Computed values

## m-HfO2(001) on a-SiO2, O atom (bonded to 2 Hf at 2.05 to 2.09 Å and 1 La at 2.25 Å; bonded to the added La; 2.0 Å into the monoclinic HfO2 from the interface) at an O vacancy with 2 La in place of 2 Hf beside it (charge 0; 0.9 Å into the monoclinic HfO2 from the interface) in a stack
PBEsol ΔSCF on HSE06 geometries results
remark: atoms' shifts narrowly missed their lab check; one small model of the interface; includes a wider rearrangement of the stack
O 1s XPS peak shift on the binding-energy scale, measured from the mean position inside the defect-free monoclinic-phase HfO2: -0.39 eV
initial-state term of ΔEB(O 1s) relative to the mean EB inside defect-free monoclinic HfO2: -0.39 eV
total minus initial-state O 1s binding-energy shift, both referenced to the average inside monoclinic HfO2 without the defect: 0.00 eV

## amorphous In-Ga-Zn oxide (In:Ga:Zn = 5:1:6), O atom (neighbours Zn at 1.97 Å (which has 5 O), Zn at 1.98 Å (3 O), In at 2.06 Å (5 O), Zn at 2.43 Å (4 O); 2.81 Å from the defect) at interstitial H (charge -1; as H on metal; nearest metals Zn at 1.6 Å, Zn at 1.7 Å, In at 2.7 Å, In at 3.4 Å and Ga at 3.6 Å)
HSE06 ΔSCF on r2SCAN geometries results
remark: not checked against measurements; a learned potential made the glass; usually not the lowest form at this charge; includes a lasting rearrangement of the glass; without the cell's charged background, about 0.2 eV higher per unit of positive charge
ΔBE(O 1s) relative to the O mean in the defect-free film: -0.56 eV

## non-crystalline In–Ga–Zn oxide with [In]:[Ga]:[Zn] = 2:1:1, O atom (neighbours Ga at 1.92 Å (which has 5 O), In at 2.08 Å (6 O), In at 2.11 Å (6 O)), defect-free, melt-quenched sample 4
r2SCAN ΔSCF results
remark: not checked against measurements; a learned potential made the glass
ΔBE(O 1s) relative to the O mean in the defect-free film: -0.58 eV

## clean Ir(111), O atom (bonded to C, and to Ir of the surface) of intact adsorbed HCOOH, areal coverage of 0.98 per square nanometer
r2SCAN ΔSCF on r2SCAN+rVV10 geometries results
remark: not checked against measurements
O 1s core-electron binding energy shift (ΔCEBE) relative to O bound to C in an isolated HCOOH molecule once the adsorbate-free substrate's work function is added: -1.06 eV
initial-state contribution to the O 1s core-level shift relative to O bonded to C in gas-phase HCOOH, with the work function of the adsorbate-free surface added: 2.37 eV
O 1s BE shift due to final-state effects, referenced to O bound to C in HCOOH vapor (WF of the adsorbate-free surface added to the BE): -3.43 eV

## a-GaZnO (Ga:Zn = 1:5), O atom (neighbours Ga at 1.88 Å (which has 4 O), Zn at 1.98 Å (4 O), Zn at 2.01 Å (5 O); 2.98 Å from the defect) at an O vacancy holding one H (charge +1; as H on metal; the missing O was bonded to 2 Ga and 1 Zn; nearest metals Ga at 1.7 Å, Zn at 1.8 Å, Ga at 3.0 Å, Zn at 3.5 Å and Zn at 3.5 Å)
HSE06 ΔSCF on r2SCAN geometries results
remark: not checked against measurements; a learned potential made the glass; includes a lasting rearrangement of the glass; without the cell's charged background, about 0.2 eV higher per unit of positive charge
ΔBE(O 1s) relative to the O mean in the defect-free film: -0.53 eV

## orthorhombic Hf0.5Zr0.5O2 capacitor with W(001) electrodes and 6.0 excess oxygen atoms per nm², O atom (bonded to 2 Hf at 2.03 to 2.12 Å and 1 Zr at 2.21 Å; 4.6 Å into the orthorhombic Hf0.5Zr0.5O2 from the electrode's outer plane that the polarization points towards) in a stack
PBEsol ΔSCF on r2SCAN geometries results
remark: atoms' shifts narrowly missed their lab check; one small model of the interface; the stack has a lower, rebuilt form; the shift's zero is unsure by a few tenths of an eV
O 1s core-electron binding-energy shift ΔEb against the average of the orthorhombic Hf0.5Zr0.5O2 region 3–5.5 Å from the metal: -0.30 eV
initial-state part of the O 1s shift (relative to the mean line 3 to 5.5 Å from the metal in the orthorhombic Hf0.5Zr0.5O2): -0.31 eV
final-state (screening) part of the O 1s shift (relative to the mean line 3 to 5.5 Å from the metal in the orthorhombic Hf0.5Zr0.5O2): 0.01 eV

## non-crystalline In–Ga–Zn oxide with [In]:[Ga]:[Zn] = 1:3:6, O atom (of those within 4 Å) whose 1s level changes most at interstitial H (charge -1)
HSE06 ΔSCF on r2SCAN geometries results
remark: not checked against measurements; a learned potential made the glass; without the cell's charged background, about 0.2 eV higher per unit of positive charge; some sites include a lasting rearrangement of the glass; most sites probably have a lower form
O 1s BE shift vs. the defect-free film's O mean (average of 16 sites): -0.19 eV
XPS binding-energy shift of O 1s from the oxygen average in the defect-free film (lowest value among 16 sites): -0.94 eV
highest O 1s core-level shift among 16 sites, relative to the mean O 1s binding energy of the defect-free film: 0.80 eV
site-averaged oxygen 1s core-electron binding energy shift (ΔCEBE) for the 3 sites bonded to 2 gallium and 1 zinc atoms, relative to the oxygen mean in the defect-free film: 0.07 eV
site-averaged oxygen 1s core-electron binding energy shift (ΔCEBE) for the 5 sites bonded to 1 gallium and 2 zinc atoms, relative to the oxygen mean in the defect-free film: -0.48 eV
site-averaged oxygen 1s core-electron binding energy shift (ΔCEBE) for the 3 sites bonded to 1 gallium and 3 zinc atoms, relative to the oxygen mean in the defect-free film: 0.15 eV

## non-crystalline In–Ga–Zn oxide with [In]:[Ga]:[Zn] = 1:1:4, O atom (of a hydroxyl; neighbours Zn at 2.02 Å (which has 4 O), Zn at 2.14 Å (3 O), In at 2.16 Å (5 O); H at 0.984 Å; 0.98 Å from the defect) at interstitial H (charge -1; as a hydroxyl; nearest metals Ga at 2.5 Å, Zn at 2.6 Å, Zn at 2.6 Å, In at 2.6 Å and Zn at 2.7 Å)
HSE06 ΔSCF on r2SCAN geometries results
remark: a learned potential made the glass; it may ionize in a larger cell; metals trap two of the electrons, and in HSE06 such forms are almost never as stable as charge +1; without the cell's charged background, about 0.2 eV higher per unit of positive charge
ΔBE(O 1s) relative to the O mean in the defect-free film: 1.20 eV

## p(2×2) asymmetric-dimer phase of clean Si0.5Ge0.5(100), O atom (bonded to H and C) of intact adsorbed hexafluoroacetylacetone (enol), areal coverage of 0.82 per square nanometer
r2SCAN ΔSCF on r2SCAN+rVV10 geometries results
remark: not checked against measurements; one random arrangement of the alloy
core-level O 1s binding-energy shift (relative to O bonded to H and C in gaseous Hhfac): -2.61 eV
initial-state part of the O 1s shift (relative to O bonded to H and C in gaseous Hhfac): -1.05 eV
final-state (screening) part of the O 1s shift (relative to O bonded to H and C in gaseous Hhfac): -1.56 eV

## wurtzite ZnO (P63mc, no. 186), substitutional potassium impurity at the zinc site, charge -1, atom: O with 3 Zn at 1.90 to 1.91 Å and 1 K at 2.42 Å, 2.4 Å from the defect
PBEsol ΔSCF on r2SCAN geometries results
remark: such values missed their lab check
O 1s core-level binding energy shift from the defect-free crystal: -1.18 eV

## alpha-Al2O3 (R-3c), interstitial N, charge +3, atom: O with 1 N at 1.43 Å and 2 Al at 1.94 to 1.97 Å, 1.4 Å from the defect
HSE06 ΔSCF on r2SCAN geometries results
remark: such values missed their lab check; metastable, as the same atoms form a lower defect
O 1s core-level binding energy shift from the defect-free crystal: 4.14 eV

## α-cristobalite SiO2(101) with 2.4 OSiMe3 and 2.4 OH per nm², O atom (in C4H8O; bonded to C, and to Si of the surface) of reacted butanal (turned into C5H11O (with CH3 from the slab, on Si)), coverage 0.61 per nm²
r2SCAN ΔSCF on r2SCAN+rVV10 geometries results
remark: not checked against measurements; one of several forms of this termination; other products may be lower
core-level O 1s binding-energy shift (relative to O bonded to C in gaseous butanal): -1.71 eV
initial-state part of the O 1s shift (relative to O bonded to C in gaseous butanal): -0.49 eV
final-state (screening) part of the O 1s shift (relative to O bonded to C in gaseous butanal): -1.22 eV

## amorphous InGaZnO4 (cooled at 3 K/ps), O atom (of a hydroxyl; neighbours Zn at 2.05 Å (which has 5 O), Zn at 2.08 Å (5 O), In at 2.34 Å (5 O); H at 0.973 Å; 0.97 Å from the defect) at interstitial H (charge +1; as a hydroxyl; nearest metals Zn at 2.5 Å, Zn at 2.6 Å, In at 2.7 Å, Zn at 2.9 Å and Zn at 3.0 Å)
LAK ΔSCF on r2SCAN geometries results
remark: a learned potential made the glass; without the cell's charged background, about 0.2 eV higher per unit of positive charge
ΔBE(O 1s) relative to the O mean in the defect-free film: 1.59 eV

## a-InGaO (In:Ga = 1:1), O atom (neighbours Ga at 2.02 Å (which has 5 O), In at 2.17 Å (5 O), In at 2.19 Å (6 O), Ga at 2.27 Å (4 O); 2.37 Å from the defect) at an O vacancy (charge 0; the missing O was bonded to 3 In and 1 Ga; nearest metals Ga at 1.8 Å, In at 1.8 Å, In at 2.2 Å, In at 2.5 Å and Ga at 3.3 Å)
r2SCAN ΔSCF results
remark: not checked against measurements; a learned potential made the glass
ΔBE(O 1s) relative to the O mean in the defect-free film: -0.03 eV

## nitrided SiO2 on the polar faces of 4H-SiC, added O atom (bonded to 1 C at 1.37 Å and 1 Si at 1.58 Å with an angle of 143°; 0.5 Å into the 4H-SiC from the interface at the C face (000-1) of 4H-SiC) at interstitial O (charge 0; 0.5 Å into the 4H-SiC from the interface at the C face (000-1) of 4H-SiC) in a stack
HSE06 ΔSCF results
remark: atoms' shifts narrowly missed their lab check; one small model of the interface; a lower structure may be missing; includes this model's interface dipole
ΔEB(O 1s) referenced to the average line position inside the a-SiO2 layer without the defect: -0.31 eV

## a-La2O3 on a-HfO2, O atom (bonded to 4 La at 2.33 to 2.57 Å; 5.7 Å into the amorphous La2O3 from the interface) in a stack
PBEsol ΔSCF on HSE06 geometries results
remark: atoms' shifts narrowly missed their lab check; one small model of the interface
ΔBE(O 1s) vs. the amorphous La2O3 interior mean: -0.06 eV
initial-state ΔBE(O 1s) vs. mean line in the a-La2O3 interior: -0.08 eV
final-state part of the O 1s CLS (vs. a-La2O3 interior mean): 0.02 eV

## amorphous In-Ga oxide (In:Ga = 2:1), O atom (neighbours Ga at 1.92 Å (which has 4 O), Ga at 1.93 Å (6 O), In at 2.23 Å (4 O), In at 2.62 Å (7 O); 2.34 Å from the defect) at an O vacancy (charge 0; the missing O was bonded to 2 In and 1 Ga; nearest metals In at 1.5 Å, In at 1.8 Å, Ga at 1.9 Å, Ga at 3.5 Å and In at 3.6 Å)
HSE06 ΔSCF on r2SCAN geometries results
remark: not checked against measurements; a learned potential made the glass
ΔBE(O 1s) relative to the O mean in the defect-free film: -0.30 eV

## non-crystalline In–Ga–Zn oxide with [In]:[Ga]:[Zn] = 4:2:3, O atom (neighbours Ga at 1.84 Å (which has 4 O), Ga at 1.86 Å (4 O), In at 2.12 Å (6 O)), defect-free, melt-quenched sample 5
LAK ΔSCF on r2SCAN geometries results
remark: not checked against measurements; a learned potential made the glass
ΔBE(O 1s) relative to the O mean in the defect-free film: 0.29 eV

## Al2O3 on Si(001), O atom (bonded to 1 Si at 1.66 Å and 2 Al at 1.93 to 1.97 Å; 0.9 Å into the amorphous Al2O3 from the interface) in a stack
r2SCAN ΔSCF on HSE06 geometries results
remark: atoms' shifts narrowly missed their lab check; one small model of the interface
ΔBE(O 1s) vs. the amorphous Al2O3 interior mean: -0.32 eV

## non-crystalline In–Ga–Zn oxide with [In]:[Ga]:[Zn] = 3:1:1, O atom (of a hydroxyl; neighbours In at 2.14 Å (which has 6 O), In at 2.17 Å (6 O); H at 0.968 Å; 0.97 Å from the defect) at interstitial H (charge -1; as a hydroxyl; nearest metals In at 2.7 Å, In at 2.8 Å, In at 2.9 Å, Ga at 2.9 Å and Zn at 3.1 Å)
r2SCAN ΔSCF results
remark: a learned potential made the glass; it may ionize in a larger cell; metals trap two of the electrons, and in HSE06 such forms are almost never as stable as charge +1; includes a lasting rearrangement of the glass; without the cell's charged background, about 0.2 eV higher per unit of positive charge
ΔBE(O 1s) relative to the O mean in the defect-free film: 1.25 eV

## a-Al2O3/β-Ga2O3(-201), O atom (bonded to 1 H at 1.07 Å and 3 Ga at 1.92 to 2.09 Å; bonded to the added H; 3.7 Å into the β-Ga2O3 from the interface) at an O vacancy with added H (charge +3; 4.6 Å into the β-Ga2O3 from the interface) in a stack
r2SCAN ΔSCF on HSE06 geometries results
remark: atoms' shifts narrowly missed their lab check; one small model of the interface; the glass has partly ordered; includes a wider rearrangement of the stack; atoms move off their sites; the passivant doesn't stay bonded at the defect
XPS binding-energy shift of O 1s from the same atom's defect-free value: 2.27 eV

## ordered Hf0.5Zr0.5O2 (Pc, no. 7), Si_Hf-H_i, polar orthorhombic phase, Hf and Zr in alternate (001) planes, charge -1, atom: O with 1 Hf at 2.07 Å and 2 Zr at 2.07 to 2.15 Å, 2.2 Å from the defect
r2SCAN ΔSCF results
remark: such values missed their lab check
O 1s core-level shift relative to the same site in the perfect crystal: -0.89 eV
O 1s core-level shift with respect to the site-averaged pristine bulk value: -0.67 eV
initial-state contribution to the O 1s core-level shift relative to the same site in the perfect crystal: -0.80 eV
final-state term of the O 1s CLS (referenced to the equivalent site in the defect-free bulk): -0.09 eV

## a-InZnO (In:Zn = 2:1), O atom (of a hydroxyl; neighbours In at 2.17 Å (which has 5 O), In at 2.19 Å (6 O); H at 0.991 Å; 0.99 Å from the defect) at interstitial H (charge +1; as a hydroxyl; nearest metals In at 2.4 Å, In at 2.7 Å, In at 2.8 Å, In at 2.9 Å and In at 3.3 Å)
LAK ΔSCF on r2SCAN geometries results
remark: a learned potential made the glass; without the cell's charged background, about 0.2 eV higher per unit of positive charge
ΔBE(O 1s) relative to the O mean in the defect-free film: 1.10 eV

## amorphous InGaZnO4 capped with amorphous SiO2 (model no. 2), O atom (bonded to 2 Si at 1.67 to 1.73 Å and 1 In at 2.26 Å; 5.1 Å from the defect's centre; 1.8 Å into the amorphous SiO2 from the interface) at an O vacancy (charge 0; 0.4 Å into the amorphous SiO2 from the interface) in a stack
PBEsol ΔSCF on HSE06 geometries results
remark: atoms' shifts narrowly missed their lab check; one small model of the interface; includes a wider rearrangement of the stack; includes this model's interface dipole
ΔEB(O 1s) referenced to the average line position inside the a-InGaZnO4 layer without the defect: 2.16 eV
initial-state (IS) core-level shift ΔEIS of O 1s, with the mean binding energy inside the defect-free amorphous InGaZnO4 taken as zero: 0.94 eV
final-state contribution to the O 1s core-level shift relative to the mean line inside defect-free amorphous InGaZnO4: 1.22 eV

## amorphous In-Ga-Zn oxide (In:Ga:Zn = 3:1:2), O atom (neighbours In at 2.03 Å (which has 5 O), Ga at 2.08 Å (4 O), In at 2.14 Å (6 O), In at 2.19 Å (6 O); H at 2.29 Å; 2.29 Å from the defect) at interstitial H (charge -1; as H on metal; nearest metals Ga at 1.8 Å, In at 1.8 Å, Zn at 2.9 Å, In at 3.0 Å and In at 3.3 Å)
LAK ΔSCF on r2SCAN geometries results
remark: not checked against measurements; a learned potential made the glass; usually not the lowest form at this charge; without the cell's charged background, about 0.2 eV higher per unit of positive charge
ΔBE(O 1s) relative to the O mean in the defect-free film: 0.01 eV

## a-InZnO (In:Zn = 1:3), O atom (neighbours Zn at 1.91 Å (which has 3 O), Zn at 2.00 Å (4 O), Zn at 2.01 Å (4 O), In at 2.14 Å (5 O); 3.08 Å from the defect) at an O vacancy (charge +2; the missing O was bonded to 2 In and 2 Zn; nearest metals In at 2.2 Å, Zn at 2.5 Å, Zn at 2.5 Å, In at 2.7 Å and In at 3.2 Å)
r2SCAN ΔSCF results
remark: not checked against measurements; a learned potential made the glass; without the cell's charged background, about 0.2 eV higher per unit of positive charge
ΔBE(O 1s) relative to the O mean in the defect-free film: 0.50 eV

## a-GaZnO (Ga:Zn = 5:1), O atom (of those within 4 Å) whose 1s level changes most at interstitial H (charge -1)
HSE06 ΔSCF on r2SCAN geometries results
remark: not checked against measurements; a learned potential made the glass; without the cell's charged background, about 0.2 eV higher per unit of positive charge; some sites include a lasting rearrangement of the glass; most sites probably have a lower form
O 1s BE shift vs. the defect-free film's O mean (average of 8 sites): -0.62 eV
XPS binding-energy shift of O 1s from the oxygen average in the defect-free film (lowest value among 8 sites): -1.02 eV
highest O 1s core-level shift among 8 sites, relative to the mean O 1s binding energy of the defect-free film: -0.20 eV
site-averaged oxygen 1s core-electron binding energy shift (ΔCEBE) for the 3 sites bonded to 2 gallium and 1 zinc atoms, relative to the oxygen mean in the defect-free film: -0.86 eV
average O 1s binding energy shift of the 5 O atoms coordinated by 3 Ga, with respect to the O average in the defect-free film: -0.48 eV

## hydroxylated m-HfO2(-111) slab with 2.3 singly coordinated and 2.3 bridge-bonded OH groups per nm² of surface, O atom (bonded to Ru; one of 2 alike) of intact adsorbed RuO4, areal coverage of 0.76 per square nanometer
PBEsol ΔSCF on r2SCAN+rVV10 geometries results
remark: not checked against measurements; less sure, as electrons probably drifted into a level that the hole pulls down
O 1s core-level shift (CLS) from the line of O bound to Ru in gas-phase RuO4: -3.19 eV

## clean Mo(110), O atom (in CH3O; bonded to C, and to 3 Mo of the surface) of reacted Si(nPr)(OMe)3 (split into C5H13O2Si (on Mo) and CH3O (on Mo)), areal coverage of 0.65 per square nanometer
RPBE ΔSCF on r2SCAN+rVV10 geometries results
remark: not checked against measurements; other products may be lower
core-level O 1s binding-energy shift (relative to O bonded to C and Si in gaseous Si(nPr)(OMe)3, after adding the adsorbate-free surface's work function): -1.11 eV

## amorphous In-Ga oxide (In:Ga = 3:1), O atom (neighbours Ga at 1.91 Å (which has 5 O), Ga at 1.92 Å (5 O), In at 2.13 Å (5 O); H at 2.28 Å; 2.28 Å from the defect) at interstitial H (charge -1; as H on metal; nearest metals In at 1.7 Å, Ga at 2.3 Å, In at 3.0 Å, Ga at 3.2 Å and Ga at 3.2 Å)
r2SCAN ΔSCF results
remark: not checked against measurements; a learned potential made the glass; the structure isn't a minimum in HSE06; usually not the lowest form at this charge; includes a lasting rearrangement of the glass; without the cell's charged background, about 0.2 eV higher per unit of positive charge
ΔBE(O 1s) relative to the O mean in the defect-free film: 0.34 eV

## germanium (Ge), F_i-O_i, at the measured lattice, charge -1, atom: O with 2 Ge at 1.79 to 1.80 Å, part of the defect
HSE06 ΔSCF on r2SCAN geometries results
remark: such values missed their lab check; one k-point can split like atoms by about 0.3 eV
O 1s core-level shift with respect to the oxygen interstitial in the 0 charge state: -0.34 eV

## rutile tin dioxide, Sc_Sn, charge -1, atom: O with 2 Sn at 2.02 to 2.04 Å and 1 Sc at 2.10 Å, 2.1 Å from the defect
PBEsol ΔSCF on r2SCAN geometries results
remark: such values missed their lab check
O 1s core-level binding energy shift from the defect-free crystal: -0.83 eV